CaS3O10 in P21/c by r2SCAN meta-GGA → Ca-projected mean phonon frequency 192 cm-1, S-projected mean phonon frequency 666 cm-1, O-projected mean phonon frequency 515 cm-1
EuMg2Sb2 in P-3m1 by r2SCAN+rVV10 → average phonon frequency ⟨ω⟩ 145 cm-1, Debye temperature ΘD based on the mean phonon frequency ⟨ω⟩ 278 K, width of the widest forbidden frequency range between phonon bands 55 cm-1, vibrational zero-point energy 26.9 meV atom⁻¹, specific heat at constant volume at 298 K 0.267 J g⁻¹ K⁻¹
LuCuS2 in P3m1 by r2SCAN meta-GGA → Lu-projected mean phonon frequency 104 cm-1, Cu-projected mean phonon frequency 112 cm-1, S-projected mean phonon frequency 261 cm-1
yttrium scandate in R-3 by r2SCAN meta-GGA → Y-projected mean phonon frequency 193 cm-1, Sc-projected mean phonon frequency 283 cm-1, O-projected mean phonon frequency 405 cm-1
NdZnPO in R-3m by r2SCAN meta-GGA → Nd-projected mean phonon frequency 136 cm-1, Zn-projected mean phonon frequency 140 cm-1, P-projected mean phonon frequency 275 cm-1, O-projected mean phonon frequency 380 cm-1
SrBiO3 in R3 by r2SCAN meta-GGA → Sr-projected mean phonon frequency 139 cm-1, Bi-projected mean phonon frequency 127 cm-1, O-projected mean phonon frequency 346 cm-1
Bi2MgSe4 in R-3m by r2SCAN+rVV10 → Bi-projected mean phonon frequency 77 cm-1, Mg-projected mean phonon frequency 190 cm-1, Se-projected mean phonon frequency 125 cm-1
BaYSi4N7 in P63mc by r2SCAN meta-GGA → Ba-projected mean phonon frequency 116 cm-1, Y-projected mean phonon frequency 197 cm-1, Si-projected mean phonon frequency 508 cm-1, N-projected mean phonon frequency 600 cm-1
LaIr2O6 in P-31m by r2SCAN meta-GGA → La-projected mean phonon frequency 107 cm-1, Ir-projected mean phonon frequency 188 cm-1, O-projected mean phonon frequency 433 cm-1
LiBaBO3 in P21/c by r2SCAN meta-GGA → Li-projected mean phonon frequency 411 cm-1, Ba-projected mean phonon frequency 104 cm-1, B-projected mean phonon frequency 895 cm-1, O-projected mean phonon frequency 441 cm-1
Zr2O(AsO4)2 in C2/m by r2SCAN meta-GGA → Zr-projected mean phonon frequency 229 cm-1, As-projected mean phonon frequency 340 cm-1, O-projected mean phonon frequency 457 cm-1
Li4Al3Ge3O12Cl in P-43n by r2SCAN meta-GGA → Li-projected mean phonon frequency 341 cm-1, Al-projected mean phonon frequency 487 cm-1, Ge-projected mean phonon frequency 303 cm-1, O-projected mean phonon frequency 498 cm-1, Cl-projected mean phonon frequency 109 cm-1